{"compound": "Ag4AuIn", "space_group": "C2/m, #12", "system": "(100) surface plane, 13.0 Å film", "method": "HSE06 hybrid DFT", "remark": "doubtful: it includes the strain energy of another functional's geometry", "surface energy γ [J/m2]": 0.8}
{"compound": "InMg3Pd3", "space_group": "R-3m, #166", "system": "palladium-site iron (Fe_{Pd}), 1 in 12", "method": "r2SCAN meta-GGA", "substitution energy E_sub [eV]": 2.4}
{"compound": "AlO9Sr3Ti2", "space_group": "P-3m1, #164", "system": "neutral titanium vacancy (V_{Ti}), 45-atom cell", "method": "DFT (PBEsol)", "D(E) averaged from about 0.4 eV below to about 0.4 eV above EF [states/eV per atom]": 0.661}
{"compound": "Ag4Al3", "space_group": "R-3m, #166", "system": "(11-20) surface plane, 7.2 Å film", "method": "SCAN+rVV10", "remark": "doubtful: it includes the strain energy of another functional's geometry", "surface energy γ [J/m2]": 1.3}
{"compound": "In4MnS8Sn", "space_group": "R3m, #160", "system": "neutral sulfur vacancy (V_{S}) (next to 3 In and 1 Sn), 28-atom cell, from the pure elements", "method": "PET-OMat-S (machine-learned potential)", "remark": "not the ground state", "defect formation enthalpy ΔHf [eV]": 1.7}
{"compound": "C5Nb2TaV2", "space_group": "C2/m, #12", "method": "PET-OMat-S (machine-learned potential)", "E_form [eV atom⁻¹]": -0.5}
{"compound": "GeRhTi", "system": "slab model of the (11-20) surface, about 9 Å thick (on the ordered crystal's own axes), with Cu for the outermost Rh", "method": "DFT (PBEsol)", "D(E) averaged from about 0.2 eV below to about 0.2 eV above EF [states/eV per atom]": 0.698}
{"compound": "CuO4S", "system": "oxygen-site nitrogen (N_{O}) (1-fold site) in a sheet, 1 in 16", "method": "r2SCAN meta-GGA", "remark": "not the ground state; doubtful", "VBM depth below vacuum [eV]": 7.9}
{"compound": "HfScZr6", "space_group": "P-6m2, #187", "system": "neutral hafnium-on-zirconium antisite (Hf_{Zr}) (site 2 of 2), 24-atom cell, from the pure elements", "method": "r2SCAN+SOC", "remark": "doubtful: it includes the strain energy of another functional's geometry", "defect formation enthalpy ΔHf [eV]": 0.0}
{"compound": "La4PdRh", "space_group": "P4/mcc, #124", "system": "(101) surface plane, 9.5 Å film", "method": "r2SCAN meta-GGA", "D(E) averaged from about 0.2 eV below to about 0.2 eV above EF [states/eV per atom]": 0.991}
{"compound": "wurtzite AsIn", "space_group": "P63mc, #186", "system": "indium-site silicon (Si_{In}), 1 in 18", "method": "MACE-MPA-0 (machine-learned potential)", "substitution energy E_sub [eV]": 1.1}
{"compound": "GaCl", "space_group": "C2/m", "system": "sheet, 1 layer", "method": "r2SCAN+D4", "electron affinity [eV]": 3.9}
{"compound": "AgCo2GaF8", "space_group": "Cmmm", "system": "neutral H interstitial, 24-atom cell, from the pure elements", "method": "DFT (PBEsol)", "remark": "not the ground state", "defect formation enthalpy ΔHf [eV]": -0.3}
{"compound": "F2NpO2", "space_group": "R-3m, #166", "system": "freestanding sheet, 1 layer", "method": "rev-vdW-DF2", "largest on-site spin moment [μ_B]": 1.089}
{"compound": "AlNi2Ti3", "space_group": "P4/mmm, #123", "method": "GAM", "D(E) averaged from about 0.4 eV below to about 0.4 eV above EF [states/eV per atom]": 1.154}
{"compound": "Ba2Ir3O8", "space_group": "C2/m, #12", "method": "EV93", "remark": "doubtful: the average over energy may be far from the value at the Fermi level itself, and can even change the other way", "D(E) averaged from about 0.4 eV below to about 0.4 eV above EF [states/eV per atom]": 0.462}